First-principles data

When Rb₂InNpO₆ (rubidium indium neptunium oxide) (Fm-3m, no. 225) is calculated with r2SCAN, the electron occupation of the 6d subshell per neptunium atom is 1.8, the occupied Np 6d band center relative to the valence band maximum is -2.90 eV, the electron occupation of the 5f subshell per neptunium atom is 3.5, the occupied Np 5f band center relative to the valence band maximum is -2.03 eV, the electron occupation of the 2p subshell per oxygen atom is 4.7 and the occupied O 2p band center relative to the valence band maximum is -1.79 eV. When intermetallic Pd₆Au₅Al (Immm, no. 71) is calculated with r2SCAN, the volume per atom is 15.9 Å³ per atom. When Cs₃Na₂NpS₆ (cesium sodium neptunium sulfide) (C2/m, no. 12) is calculated with r²SCAN shifted to the HSE06 gap with spin–orbit coupling, the RI (long-wavelength limit) is 2.28, the ion-clamped dielectric constant is 5.18, the n(589 nm) is 2.37, the long-wavelength Δn is 0.031, the Δn at 589 nm is 0.124 and the photon energy at which the direct absorption coefficient reaches 1 μm⁻¹ is 1.60 eV. We ran r2SCAN on intermetallic BaSr₆ (P-1, no. 2) and found that its stiffness matrix element C24 is 0.4 GPa, its stiffness matrix element C25 is -4.0 GPa, its stiffness matrix element C26 is -1.4 GPa, its stiffness matrix element C34 is -1.2 GPa, its stiffness matrix element C35 is 4.8 GPa and its stiffness matrix element C36 is 1.4 GPa. We ran r²SCAN+U+rVV10 on Fe₂TcI₈ (iron technetium iodide) (C2/m, no. 12) and found that its Bader partial charge averaged over Fe sites is 1.01 e, its Bader partial charge averaged over Tc sites is 1.00 e and its Bader partial charge averaged over I sites is -0.38 e. When Ni₁₉Ge₁₂ (nickel germanide) (C2, no. 5) is calculated with r2SCAN, the stiffness matrix element C46 is 5.8 GPa. When LaPdGe (P-6m2) is calculated with r2SCAN, the imaginary part of the interband dielectric function at 0.5 eV is 54, the imaginary part of the interband dielectric function at 0.75 eV is 23, the imaginary part of the interband dielectric function at 1 eV is 27, the imaginary part of the interband dielectric function at 1.25 eV is 27, the imaginary part of the interband dielectric function at 1.5 eV is 22 and the imaginary part of the interband dielectric function at 2 eV is 10. We ran r2SCAN on NbBaAsO₆ (P312, no. 149) and found that its formation energy from the elements is -2.46 eV atom⁻¹. When intermetallic Sc₄Ir₃Pt (P4/mmm, no. 123) is calculated with r2SCAN, the density of states at the Fermi level is 0.31 per eV per atom. When intermetallic FePt₉Ga₂ (P4/mmm, no. 123) is calculated with r2SCAN, the worst-axis resistivity scaling figure of merit ρ_0 × λ is 15.6 ×10⁻¹⁶ Ω m². We ran HSE06 on SrCa2BN3 (P4/mmm) and found that its computed band gap is 0.91 eV. We ran r2SCAN on Sc12Co6Zn (Im-3) and found that its volume per atom is 18.8 Å³ per atom.